formula  space group  system  functional  remark  result
ZnTe  I4/m, no. 87  -  r2SCAN meta-GGA  -  highest Gamma-point phonon wavenumber of the calculated cell 207.0 cm-1
CaBa₂Te₃  P-3m1, no. 164  -  N12  -  lowest zone-center optical phonon frequency (negative if imaginary) 53.12 cm-1; relative permittivity ε_r (electronic contribution, averaged over directions) 6.442; static refractive index n(0) averaged over directions 2.538
GaIn₃P₄  Pm, no. 6  -  DFT (PBEsol)  -  volume per atom 24 Å³/atom
PtSi2  Fm-3m  -  HSE12s+SOC  -  calculated bandgap 0.0 eV
ZnHg₃Se₂Te₂  R3m, no. 160  -  PET-OMat-S (machine-learned potential)  without LO-TO splitting  highest optical phonon frequency at Γ 171 cm-1
YSF  P4/nmm, no. 129  -  HSE06 hybrid DFT  -  calculated bandgap 3.1 eV
AlCu3  Pmmm  -  DFT (PBEsol)  -  volume per atom 12 Å³/atom
Rb2LiAlCl6  Fm-3m  -  MACE-MPA-0 (machine-learned potential)  -  G_Hill 11.94 GPa; modulus of elasticity (Hill average) 30.87 GPa; C11 34.85 GPa; C12 19.77 GPa; C44 16.26 GPa; Poisson's ratio ν_H in the Hill approximation 0.292
Al₂AgCuNi₄  Cmmm, no. 65  -  HSE06 hybrid DFT  -  enthalpy of formation -0.3 eV atom⁻¹
MgCa₃PSbI₂  Pm, no. 6  -  r2SCAN meta-GGA  -  m_e* 0.44 mₑ
LaNiGe3  I4mm  -  r²SCAN+rVV10  -  mean density of states in a window of roughly ±0.2 eV centred on E_F 0.228 states/eV per atom
LiIr2Ge2  I4/mmm  -  MACE-MPA-0 (machine-learned potential)  -  volume per atom 17 Å³/atom
BaAu2Te2  I4/mmm  -  r2SCAN meta-GGA  -  enthalpy of formation -0.7 eV atom⁻¹
In₂Te₅(I)  Cc, no. 9  -  HSE06+D3(BJ)  -  m_e* 0.38 mₑ
Ag₃Pt  Pm-3m, no. 221  -1% uniaxial strain along [001]  HISS  -  mean density of states in a window of roughly ±0.2 eV centred on E_F 0.234 states/eV per atom; Fermi velocity averaged over the Fermi surface 11.89 10⁵ m/s; elastic strain energy 0.070 meV atom⁻¹; σ_uniaxial (tensile > 0) -0.376 GPa
InMo₃  P4/mmm, no. 123  on the lattice of Ta3In  SCAN  -  mean density of states in a window of roughly ±0.2 eV centred on E_F 0.639 states/eV per atom; Fermi velocity averaged over the Fermi surface 3.558 10⁵ m/s
GaNb₂C MAX phase  P6₃/mmc, no. 194  -  rVV10  -  mean density of states in a window of roughly ±0.2 eV centred on E_F 0.459 states/eV per atom
SbSAt  P2₁/m, no. 11  -  r2SCAN meta-GGA  -  lowest zone-center optical phonon frequency (negative if imaginary) 30.37 cm-1; relative permittivity ε_r (electronic contribution, averaged over directions) 8.427; static refractive index n(0) averaged over directions 2.903
KIBr₂  R-3m, no. 166  -  PBEsol+D4  -  calculated bandgap 1.6 eV
TaMo5Rh2  P-4m2  -  DFT (PBEsol)  -  C44 73.02 GPa; Poisson's ratio ν_H in the Hill approximation 0.329; polycrystalline longitudinal sound velocity 5.931 km/s; aggregate shear-wave velocity V_S 2.994 km/s; Debye temperature (elastic) 402.9 K
Mg₅CaAs₄  P-3m1, no. 164  -1.5% biaxial strain in the (10-10) plane  MACE-MPA-0 (machine-learned potential)  without LO-TO splitting  highest optical phonon frequency at Γ 270 cm-1
Na2HfF6  P-62m  -  r²SCAN+D3(BJ)-ATM  doubtful  m_e* 1.72 mₑ
Na2PbGeSe4  Cm  -  HSE06 hybrid DFT  -  lowest zone-center optical phonon frequency (negative if imaginary) 42.59 cm-1
SnCO₂Cl  C2/m, no. 12  -  r2SCAN meta-GGA  -  enthalpy of formation -1.2 eV atom⁻¹